Simulation summary

Calculations on Pd<sub>3</sub>RhHf<sub>4</sub> (Pm) with r²SCAN yield an average volume per atom of 18 Å³ per atom.
With r²SCAN, we obtain for Lu6Mn23 (Fm-3m) an electronic density of states at the Fermi level N(E<sub>F</sub>) of 0.47 per eV per atom.
With r²SCAN, we obtain for MoNb<sub>6</sub>Ta<sub>5</sub> (Cmmm) a partial DOS of Ta 5d states at E<sub>F</sub> per eV and Ta atom of 1.12, a partial DOS of Nb 4d states at E<sub>F</sub> per eV and Nb atom of 1.09 and a partial DOS of Mo 4d states at E<sub>F</sub> per eV and Mo atom of 0.68.
With r²SCAN, we obtain for Sr3Ir7Ga2 (R-3m) a compression modulus of 165 GPa.
Calculations on C18H14CuN8O8S2 (P-1) with r2SCAN+rVV10 yield a saturation magnetisation μ_0M_s of 0.023 T.
Calculations on C<sub>22</sub>H<sub>20</sub>CdN<sub>6</sub>O<sub>10</sub> (P-1) with r2SCAN+rVV10 yield a calculated minimum vertical gap between the valence and conduction bands of 2.65 eV.
With r²SCAN, we obtain for Au<sub>6</sub>Sr<sub>2</sub>Si (Fm-3m) an ε″ (interband, 3 eV) of 6.1 and an ε″ (interband, 5 eV) of 4.1.
Calculations on RhCuNaF<sub>6</sub> (P4<sub>2</sub>nm) with r²SCAN yield an E above hull of 25 meV atom⁻¹, a cohesive energy per atom of 3.82 eV/atom and a ρ<sub>calc</sub> of 4.62 g/cm^3.
Calculations on Pt<sub>3</sub>Ni<sub>4</sub>W (C2/m) with r²SCAN yield a principal component of the electric field gradient at the tungsten site of 15.2 ×10²¹ V/m² and a W quadrupolar asymmetry parameter η<sub>Q</sub> of 0.10.
With r²SCAN, we obtain for Au<sub>3</sub>AgY<sub>2</sub> (P4mm) (remark: metallic, and in good metals electrons carry most of the heat) a Pugh's ductility index (B/G) of 2.76, a longitudinal acoustic velocity of 3.57 km/s, a shear wave velocity of 1.76 km/s, a Debye velocity of 1.98 km/s, a Debye temperature θ<sub>D</sub> of 214 K and a κ<sub>L</sub>,min of 0.52 W/m·K.
With r²SCAN, we obtain for Fe<sub>8</sub>MnZr<sub>3</sub> (R3m) a resistivity × MFP, worst axis of 24.7 ×10⁻¹⁶ Ω m² and a degree of spin polarization of the current of 22 %.
Calculations on MgGa2H2F6 (P-3m1) with r2SCAN+rVV10 yield a calculated minimum vertical gap between the valence and conduction bands of 6.75 eV.
With r²SCAN, we obtain for Au<sub>6</sub>Cu<sub>6</sub>La (Immm) a perceptual lightness L* of 82, a redness (a*) of 4, a color parameter b* of 8 and a CIE 1976 a,b chroma of 9.
With r²SCAN, we obtain for Zr2ZnGa9 (P4/mmm) an ε″ (interband, 3 eV) of 17 and an ε″ (interband, 5 eV) of 7.2.
Calculations on IrSc<sub>3</sub>O<sub>6</sub> (R-3) with r²SCAN yield an average Bader charge of Sc of 2.09 e, an average Bader charge of Ir of 1.39 e and an average Bader charge of O of -1.28 e.
Calculations on MgNi2In4 (R-3m) with r²SCAN yield a reflectance at a wavelength of 450 nm of 63 %, a reflectance at a wavelength of 550 nm of 54 %, a reflectance at a wavelength of 633 nm of 58 % and a reflectance at a wavelength of 650 nm of 61 %.
With r²SCAN, we obtain for Pd<sub>2</sub>LaCa<sub>4</sub> (P2<sub>1</sub>/m) a d<sub>NN</sub>(Ca–Pd) of 2.90 angstrom and a d<sub>NN</sub>(La–Pd) of 2.90 angstrom.
With r2SCAN shifted to the HSE06 gap, we obtain for V<sub>2</sub>NbTlO<sub>8</sub> (Pnma) a n<sub>∞</sub> of 2.18, an ion-clamped dielectric constant of 4.73, a refractive index n (λ = 589 nm) of 2.28, an optical birefringence (λ → ∞) of 0.029, a birefringence Δn at 589 nm of 0.026 and an Abbe number of 16.
Calculations on Rh<sub>4</sub>YLa<sub>2</sub>Sb<sub>3</sub> (P-4m2) with r²SCAN yield a calculated fundamental gap including spin–orbit effects of 0.00 eV.
Calculations on Ti2CrIr2AuAl2 (P-4m2) with r²SCAN yield a mean local plus induced spin moment per Cr atom of 1.09 μB.
With r2SCAN shifted to the HSE06 gap, we obtain for PaCuNaS<sub>3</sub> (Cmcm) a refractive index for 589 nm light polarised parallel to the a-axis of 2.68, an index of refraction for b-polarized light (589 nm) of 2.32 and a refractive index n in the crystallographic c direction at λ = 589 nm of 2.67.
Calculations on Bi<sub>4</sub>ScY<sub>2</sub>Ca (P2/m) with r2SCAN+rVV10 yield an elastic constant C<sub>44</sub> of 41.6 GPa, an elastic constant C<sub>55</sub> of 40.9 GPa, an elastic constant C<sub>66</sub> of 26.8 GPa, an elastic constant C<sub>15</sub> of -19.0 GPa, an elastic constant C<sub>25</sub> of 19.1 GPa and an elastic constant C<sub>35</sub> of -0.6 GPa.
With r²SCAN, we obtain for Mg<sub>6</sub>CaBa (Amm2) an average Bader charge of Ba of 0.85 e, an average Bader charge of Ca of 1.26 e and an average Bader charge of Mg of -0.35 e.
Calculations on Ca3Fe2TiO8 (P21) with HSE yield a calculated minimum vertical gap between the valence and conduction bands of 3.55 eV.
Calculations on InPuCl5 (P1) with r2SCAN+U yield a d<sub>NN</sub>(In–Cl) of 2.43 angstrom and a d<sub>NN</sub>(Pu–Cl) of 2.69 angstrom.
With r²SCAN, we obtain for Fe<sub>5</sub>Mn<sub>5</sub>C<sub>4</sub> (P1) an electronic density of states at the Fermi level N(E<sub>F</sub>) of 0.43 per eV per atom.
Calculations on ZnMoNbTi (P4mm) with r²SCAN yield a ΔH<sub>f</sub> of -0.2 eV/atom.
With r²SCAN, we obtain for PdSc<sub>2</sub>YO (P4/mmm) an electronic density of states at the Fermi level N(E<sub>F</sub>) of 0.97 per eV per atom.
Calculations on TaLi<sub>6</sub>NaO<sub>6</sub> (R-3m) with r²SCAN yield a binding energy per atom relative to free atoms (SOC included) of 4.86 eV/atom.
Calculations on Rb2VO3 (Cmcm) with r2SCAN+U shifted to the HSE06 gap yield a n<sub>∞</sub> of 1.82, an ion-clamped dielectric constant of 3.33, a refractive index n (λ = 589 nm) of 1.86, an optical birefringence (λ → ∞) of 0.101, a birefringence Δn at 589 nm of 0.128 and an Abbe number of 27.
Calculations on (NH4)2PdCl6 (P21/c) with r2SCAN with spin–orbit coupling yield a SOC-induced valence-band spin splitting of 0.00 meV, a k-linear spin-splitting coefficient of the valence band of 0.00 eV Å, a CB spin splitting of 0.00 meV and a conduction band spin splitting parameter α<sub>c</sub> of 0.00 eV Å.
Calculations on Pt<sub>6</sub>RhZr (P4/mmm) with r²SCAN yield a Pt–Pt nearest-neighbor distance of 2.77 angstrom, a d<sub>NN</sub>(Rh–Pt) of 2.80 angstrom and a d<sub>NN</sub>(Zr–Pt) of 2.80 angstrom.